Calculated properties

[transition-state theory on r2SCAN+rVV10 (no better than guessing on published processes)] clean (0001) surface of cobalt in comparison with amorphous SiO2 bearing 4.1 OH per square nanometer, initial uptake of MoCl5 after the inhibitor aniline (100 Pa; a layer with a one-molecule gap in each cell wherever it stays), precursor partial pressure 10 Pa (remark: this method missed its lab check on sticking probabilities; first steps on ideal surfaces, not a film's selectivity; one patch of a glass that a learned potential made; the slab has a lower form; this approach missed its lab check on selectivity; uptake on Co(0001) may be too high; uptake on SiO2 may be too low): log10(R_Co(0001)/R_SiO2) for uptake at 250 °C = 1.0, log10(R_Co(0001)/R_SiO2) for uptake at 400 °C = 1.8, log10(R_Co(0001)/R_SiO2) for uptake at 550 °C = 2.2